r2SCAN+rVV10 predicts that ZrBr2 (P-1) has a density of 5.04 g cm⁻³, an energy relative to competing phases of 60 meV per atom and an atomization energy per atom of 4.44 eV per atom. Experimentally, ZrBr2 (phase not stated) has a density of 5 g/cm³.
DFT-r2SCAN gives ScHf₇TiN₁₁ (Cm, No. 8) a shear modulus G of 121 GPa and an elastic modulus (E) of 310 GPa.
band alignment in G0W0 (on r2SCAN's bands) gives the (001) face of BaPr₂Sc₂O₇ (P4₂/mnm, No. 136) (against: Si) (remark: from the mean of two faces 1.4 eV apart; 4f levels left out) an ionization energy (G0W0) of 5.75 eV, a G0W0 electron affinity of -0.21 eV, a CBO vs Si (G0W0, most stable face) of 4.82 eV, an energy barrier for hole injection from silicon at the most stable face in one-shot GW of -0.19 eV and a G₀W₀ limiting barrier height for carriers from silicon of -0.19 eV.
G0W0 from r2SCAN gives CsAs₂S₃ (Imm2, No. 44) (start: r²SCAN) a lowest direct r2SCAN+G0W0 bandgap of 3.46 eV and a G₀W₀/r²SCAN gap difference Eg(direct) − Eg(fundamental) of 0.17 eV.
DFT-r2SCAN gives FeAl₂Te₄ (I-4, No. 82) an E_f of -0.40 eV per atom.
r2SCAN+rVV10 gives GeMoAs23Te24Se23 (P1) an E_f of -0.03 eV per atom.
r2SCAN+rVV10 predicts that the (10-10) face of Mg₃BSb₃ (P6₃/m, No. 176) has an E_vac − E_VBM of 4.78 eV.
r2SCAN+rVV10 predicts that Cs4NaIn2TaS8 (P42/nmc) has a shear modulus G of 13 GPa and an elastic modulus (E) of 33 GPa.
DFT-r2SCAN predicts that BaSrMn₂O₆ (P31m, No. 157) has a maximum local moment m_max of 2.40 Bohr magnetons, a magnetic polarization J of 0.00 T and an energy of the lowest non-ferromagnetic order relative to the ferromagnetic state of -146.1 meV per magnetic atom.
DFT-HSE06 predicts that Li₄MgZn₃N₄ (P-43m, No. 215) has a calculated Eg^dir of 2.39 eV.
r2SCAN+rVV10 predicts that CsYCdS3 (Cmcm) has an E_f of -1.70 eV per atom.
r2SCAN+rVV10 predicts that Cs₄Ta₂S₁₁ (Pca2₁, No. 29) has a bulk modulus of 19 GPa.
r2SCAN+rVV10 predicts that the (111) surface of PtCuZn2 (Fm-3m) has a work function φ of 4.44 eV.
DFT-r2SCAN gives the (010) surface of Ca2PbSnSi2O10 (P21) a specific surface energy of 0.73 J/m2.
DFT-r2SCAN predicts that Ga₄O₅ (C2/m, No. 12) has a net magnetic moment μ of 0.00 μB per atom.
DFT-HSE06 gives strontium lanthanum aluminate (SrLaAlO₄) (P4₂/nmc, No. 137) a calculated bandgap energy of 4.72 eV.
DFT-r2SCAN predicts that Zr₃NbP₈ (Pm, No. 6) has an E_f of -0.95 eV per atom.
DFT-r2SCAN predicts that Na2ThMoO6 (Pna21) has an E_f of -2.70 eV per atom.
DFT-r2SCAN gives NaBaB₅O₉ (P2₁/c, No. 14) an E_f of -2.73 eV per atom.
DFT-r2SCAN gives YCu₆O₈ (Fm-3m, No. 225) an E_f of -1.25 eV per atom.
DFT-r2SCAN gives Ti₄Ni₂C₃ (P-3m1, No. 164) (remark: the magnetic order is undecided) a net magnetic moment μ of 0.00 μB per atom.
DFT-r2SCAN gives the (0001) face of La₃CuSiTe₇ (P6₃, No. 173) (remark: may be polar) a specific surface energy of 0.48 J/m2.
DFT-r2SCAN gives the (0001) face of RhTi₃Se₆ (P-31m, No. 162) (remark: on (0001), next to Rh) a kinetic barrier to dissociation of surface-bound H₂ with the r2SCAN meta-GGA of 0.25 eV, a r2SCAN TS energy for H₂ dissociation relative to the gas-phase molecule and clean surface of -0.15 eV and an E_ads(dissociated H₂, adjacent fragments, r2SCAN) of -0.29 eV.
DFT-r2SCAN gives the (10-2) face of Sc₂GaAlO₆ (P2₁/c, No. 14) a specific surface energy of 1.59 J/m2.
DFT-HSE06 gives Ge₂(CN₂)₃ (R-3c, No. 167) a volume per atom of 23.1 Å^3/atom.
r2SCAN+U, scaled to measurement predicts that NiAs-type MgS (P63/mmc) has a Mn²⁺ emission energy (r2SCAN+U) of 1.78 eV.
DFT-r2SCAN predicts that the (100) face of Hf₂O₃(OH)₂ (P2₁/c, No. 14) has an E_vac − E_VBM of 7.18 eV.
DFT-r2SCAN gives Hf₄N₅ (I4/m, No. 87) a bulk modulus of 228 GPa.
r2SCAN+rVV10 predicts that K₈HO₃ (R-3m, No. 166) has a maximum local moment m_max of 0.03 Bohr magnetons, a magnetic polarization J of 0.02 T and a magnitude of the spin polarisation of the Fermi-level density of states of 17 %.
r2SCAN+rVV10 gives Li₂HgSnTe₄ (I-42m, No. 121) a density of 5.43 g cm⁻³, an energy relative to competing phases of 7 meV per atom and an atomization energy per atom of 2.73 eV per atom.
DFT-HSE06 gives MgIn2N2 (R-3m) a calculated Eg^dir of 1.13 eV.
r2SCAN+rVV10 predicts that Be₃W₃H₁₆C₄O₁₂ (P-43n, No. 218) has a calculated bandgap energy of 5.12 eV.